Simulation summary

Sr(NH3)2Br2 [C2/m] by DFT-r2SCAN → E<sub>g</sub> (r2SCAN, no SOC) 5.00 eV
Y<sub>4</sub>Pt<sub>3</sub>Sn [Pmm2, orthorhombic] by DFT-r2SCAN → bulk resistivity times mean free path along the axis where the product is largest 59.5 ×10⁻¹⁶ Ω m²
La<sub>2</sub>GeBr<sub>2</sub> [P-3m1, trigonal] by r2SCAN+rVV10 → average volume per atom 33.3 Å³ per atom
WRh<sub>4</sub>Pt<sub>4</sub> [I4/mmm, tetragonal] by DFT-r2SCAN → elastic shear modulus 138 GPa, elastic modulus 356 GPa, Poisson ratio 0.29, mass per unit volume 17.4 g/cm^3, B 289 GPa, elastic anisotropy index Aᵁ 0.29
CaY2Rh3 [P4/mmm] by DFT-r2SCAN → distance between the nearest yttrium and rhodium atoms 2.88 Å, distance between the nearest calcium and rhodium atoms 3.03 Å
Rb<sub>4</sub>NpI<sub>7</sub> [C2/m, monoclinic] by r2SCAN+U → average volume per atom 56.6 Å³ per atom
BaMnP2Se8 [P-3] by r2SCAN+rVV10 → band center ε_4p − E<sub>F</sub> of occupied Se states -2.67 eV
C<sub>12</sub>H<sub>18</sub>MoN<sub>6</sub>O<sub>3</sub> [R-3, rhombohedral] by r2SCAN+rVV10 → valence-band hole effective mass within the ab plane 19 m_0, hole effective mass along the c axis 26 m_0